Simulation summary

CoGe2 (C2/m); DFT-r2SCAN; average distance from the Co site to its 11 nearest neighbors 2.653 Å